Computed values

Within transition-state theory on r2SCAN+rVV10, the reaction MoO2Cl2 → MoO2Cl* + Cl* on clean TiN (100) facet (lateral cell area 1.16 nm², under 10 Pa of gas) (remark: this method missed its lab check on sticking probabilities) is found to have an Arrhenius parameter Ea for the rate constant from the adsorbed state at 250 °C of 0.91 eV, a log10(A / s⁻¹) for the reaction from the adsorbed state at 250 °C of 12.6, a log10 of the forward rate constant from the adsorbed state (s⁻¹) at 250 °C of 3.9, a log10(k_rev/s⁻¹) at 250 °C of 9.2 and a log10 of the forward rate per site in s⁻¹ at 250 °C, ignoring the reverse reaction of 3.7.
Within transition-state theory on optB88-vdW//r2SCAN+rVV10, the reaction Mo(C6H6)2 → Mo(C6H6)* + C6H6 on a-Si3N4 surface bearing 4.3 NH2 groups and 4.3 NH groups per nm² (lateral cell area 1.16 nm², under 10 Pa of gas) (remark: r2SCAN+rVV10 missed its lab check on sticking probabilities; a lower path may exist; its edge-sharing tetrahedra may be unusually reactive; one patch of a glass that a learned potential made; the saddle may be that of another motion; the slab has a lower form) is found to have an Arrhenius parameter Ea for the rate constant from the adsorbed state at 250 °C of 1.93 eV, a log10 of the forward rate constant from the adsorbed state (s⁻¹) at 250 °C of -6.1 and a log10(k_rev/s⁻¹) at 250 °C of 3.6.
Within transition-state theory on r2SCAN+rVV10, the reaction [CHO2]* + MoCl5 → Cl* + [CHO2]MoCl4* at a full inhibitor layer of HCOOH (bound by HCOOH → CHO2* + ½ H2; 7.2 per nm²) on bare Mo(110) slab (lateral cell area 1.54 nm², under 10 Pa of gas) (remark: not checked against measurements; each molecule is taken to wait as the bound ion; from a constrained structure, not a true saddle; the adsorbed precursor is ionized, so this holds only at about one per cell; the constraint may raise the top; with estimated vibrations) is found to have an Arrhenius parameter Ea for the rate constant from the adsorbed state at 400 °C of 0.99 eV, a log10(A / s⁻¹) for the reaction from the adsorbed state at 400 °C of 12.0, a log10 of the forward rate constant from the adsorbed state (s⁻¹) at 400 °C of 4.6 and a log10 of the forward rate per site in s⁻¹ at 400 °C, ignoring the reverse reaction of 3.8.
Within transition-state theory on r2SCAN+rVV10, the reaction Hf(NMe2)4 → HfC8H24N4(H)* (in which the surface's O-H bond parts, with what it took from the surface in brackets; Hf(NMe2)4 = tetrakis(dimethylamido)hafnium) at a full inhibitor layer of methoxytrimethylsilane (bound by SiMe3(OMe) + H* → SiC3H9* + CH4O; 2.5 per nm²) on amorphous HfO2 surface bearing 6.7 OH groups per nm² (lateral cell area 1.19 nm², under 10 Pa of gas) (remark: not checked against measurements; an unconfirmed saddle; one patch of a glass that a learned potential made; with estimated vibrations) is found to have an Arrhenius parameter Ea for the rate constant from the adsorbed state at 250 °C of 0.23 eV, a log10(A / s⁻¹) for the reaction from the adsorbed state at 250 °C of 11.2, a log10 of the forward rate constant from the adsorbed state (s⁻¹) at 250 °C of 9.0 and a log10 of the forward rate per site in s⁻¹ at 250 °C, ignoring the reverse reaction of -1.9.